single In adatom at an A step (with a square microfacet) of Al(111); transition-state theory on RPBE with r2SCAN+rVV10's prefactor (remark: the same calculation in r2SCAN+rVV10 missed its lab check on barriers; only a scale, as the barrier is under 3 kT); adatom jump rate per path on the terrace at 25 °C: 4.3e+11 s⁻¹; adatom jump rate per path on the terrace at 100 °C: 5e+11 s⁻¹; adatom jump rate per path on the terrace at 250 °C: 6.1e+11 s⁻¹; adatom jump rate per path on the terrace at 400 °C: 6.7e+11 s⁻¹